DFT results

B4Al3NAs6 (R3m) / WC / density of states N(E) averaged over approximately E_F ± 0.4 eV 0.075 states/eV per atom